DFT results

Crystal  Symmetry  Case  Theory  Result
Nb2CoLaO7Br  P4/mmm, no. 123  (001)-plane biaxial strain: -0.75%  HSEsol  largest spin moment on one atom 2.689 μB
NbCsS2  P-6m2, no. 187  -  PET-OMat-S (machine-learned potential)  energy of formation -1.04 eV per atom
Ag2NiSn  P3m1  -  PET-OMat-S (machine-learned potential)  volume 18.1 Å³ per atom
WTa7  Cmmm, no. 65  -1% [100] uniaxial strain  r2SCAN meta-GGA  volume 17.8 Å³ per atom
AgPd2Sr2  C2/c, no. 15  -  rVV10  density of states within about 0.2 eV of the Fermi level 0.325 states/eV per atom
ScYCSe  P63mc, no. 186  -  r2SCAN meta-GGA  energy of formation -1.41 eV per atom
AuBaP  P-6m2, no. 187  +0.5% [0001] uniaxial strain  HLE17  density of states within about 0.2 eV of the Fermi level 0.029 states/eV per atom
In5AlAs2P4  P1  +1% biaxial strain in the (010) plane  HSE06 hybrid DFT  theoretical band gap 1.39 eV